DFT results

| Formula | Space group | Case | Functional | Result |
|---|---|---|---|---|
| CaFe2Si2 | I4/mmm | ε_[100] = -1%, uniaxial | r²SCAN | atomic volume 15.6 Å³ per atom |
| perovskite LiNiH3 | - | - | PET-OMat-S (machine-learned potential) | polycrystalline longitudinal elastic wave velocity v_l 7.309 km s⁻¹; transverse elastic wave velocity in the polycrystal 4.355 km s⁻¹; Debye temperature from elastic constants 758.7 K |
| HgCdSTe | R3m | - | MACE-MPA-0 (machine-learned potential) | elastic stiffness c44 11.55 GPa; Poisson's ratio (Voigt–Reuss–Hill average) 0.346; polycrystalline longitudinal elastic wave velocity v_l 3.032 km s⁻¹; transverse elastic wave velocity in the polycrystal 1.471 km s⁻¹; Debye temperature from elastic constants 155.4 K |
| BaMgO2 | P4/nmm | - | rigid-ion Morse (force field) | atomic volume 15.2 Å³ per atom |